Calculated properties

We ran WC on trigonal Na$_2$PbS$_2$ [#164] and found that its ΔE$_f$ is -0.93 eV per atom.

When monoclinic MgCdZnS$_3$ [#8] is calculated with HSE06 hybrid DFT, the computed smallest valence-to-conduction band gap at the same k-point is 2.989 eV.

When cubic methane [#217] (at 0.5 GPa) is calculated with rVV10 (remark: doubtful: two programs disagree under rVV10), the lowest q = 0 optical phonon frequency ν$_{opt}$ (minus sign if imaginary) is 198.7 1/cm.

When cubic SrSnF$_6$ [#225] is calculated with DFT (PBEsol), the ΔE$_f$ is -3.08 eV per atom.

We ran rev-vdW-DF2 on trigonal HgSiAsH [#156] (remark: doubtful) and found that its direction-averaged hole mass m$_h$ (harmonic mean) is 0.253 mₑ.

We ran r2SCAN meta-GGA on hexagonal YPd$_2$Al$_3$ [#191] and found that its cell length a is 5.361 angstrom, its lattice constant c is 4.205 angstrom, its density is 6.072 g/cm3, its mean nearest-neighbour distance is 2.691 angstrom, its shortest Al–neighbor distance in the first coordination shell is 2.611 angstrom and its maximum distance from Al to its first-shell neighbors is 2.681 angstrom.

When trigonal ZrTa$_2$Rh$_9$ [#164] is calculated with HSE06 hybrid DFT, the bulk elastic modulus is 276 GPa.

When trigonal TiNbCN [#164] is calculated with optB88-vdW, the ΔE$_f$ is -1.01 eV per atom.

We ran HSE06+D3(BJ) on rhombohedral ZrTi$_2$Se$_6$ [#148] and found that its ΔE$_f$ is -1.36 eV per atom.

We ran GW (G₀W₀@PBE) on hexagonal molybdenum monophosphide (+1.5% (0001) biaxial strain) and found that its near-Fermi-level density of states (DOS, window half-width ≈ 0.2 eV) is 0.449 states/eV per atom and its mean magnitude of the group velocity on the Fermi surface is 5.801 10⁵ m/s.

We ran DFT (PBEsol) on LiYAuTl [F-43m] and found that its cell volume per atom is 19.7 A^3/atom.

When trigonal CsK$_2$Br$_3$ [#164] is calculated with mBEEF, the direction-averaged hole mass m$_h$ (harmonic mean) is 1.850 mₑ.